Computed values

monoclinic HfO2, nearest-neighbor Sn(Hf)–Mg(Hf) pair, charge -1, spin 1/2, about C1 symmetry, nucleus: O with 2 Hf at 1.97 to 2.06 Å and 1 Mg at 2.01 Å, 2.77 Å from the atom with the most spin by DD-PBE0 on HSE06 geometries (remark: this charge is never the stable one) => a_iso(¹⁷O) -4.21 MHz, anisotropic ¹⁷O hyperfine coupling constant b (A∥ = a + 2b) -3.72 MHz, CQ(¹⁷O) 0.81 MHz, ∫(ρ↑ − ρ↓) dV over the atom's Voronoi cell 0.020 electrons
corundum (Al2O3), nearest-neighbor F(O)–Cl(O) pair, charge -1, spin 1/2, about C1 symmetry, nucleus: O with 4 Al at 1.79 to 2.02 Å, 2.67 Å from the atom with the most spin by PBEsol on HSE06 geometries (remark: this charge is never the stable one) => a_iso(¹⁷O) -90.0 MHz, anisotropic ¹⁷O hyperfine coupling constant b (A∥ = a + 2b) -10.2 MHz, CQ(¹⁷O) 2.30 MHz, ∫(ρ↑ − ρ↓) dV over the atom's Voronoi cell 0.079 electrons